First-principles data

With r²SCAN+rVV10, we obtain for the reaction B-C + H2O → B-OH + H-C of one molecule with one B-C bond in amorphous SiBCN with 8 at.% H (Si₂₈B₂₄N₅₄C₈H₁₀ model) (at one 1.55 Å bond picked as typical, with the attacked B bonded to 2 N and 1 C, and the leaving C to 2 B and 2 Si at angles of 99°, 111° and 118° to the bond, before the molecule comes) (remark: the glass is a bond-switching model) a Bader charge on B at the site of attack of 2.18 e and a Bader charge on the leaving C atom of -2.74 e.